orthorhombic ScAl$_3$O$_6$ (Pna2$_1$, orthorhombic) | r2SCAN | E$_f$ -3.39 eV atom⁻¹
orthorhombic Cr$_2$ZrSe$_5$ (Cmc2$_1$, orthorhombic) | r²SCAN+rVV10 | E$_f$ -1.09 eV atom⁻¹
triclinic PrZrCl$_7$ (P-1, triclinic) | r²SCAN+rVV10 | E$_f$ -2.41 eV atom⁻¹
monoclinic HfZr$_3$W$_2$Re$_6$ (Cm, monoclinic) | r2SCAN | E$_f$ -0.35 eV atom⁻¹